DFT results

We ran r2SCAN+rVV10 on the thallium scandium selenide TlScSe₂ [R-3m] (remark: without LO-TO splitting) and found that its highest zone-center phonon is 271 cm-1.